Simulation summary

crystal & symmetry & case & method & result \\
\hline
RbSiF$_{5}$ & Cm & - & r²SCAN+rVV10 & formation energy -3.40 eV atom⁻¹ \\
NiY$_{2}$N(130) slab & Cmcm & non-spin-polarized & r²SCAN & surface energy γ 1.46 J m-2 \\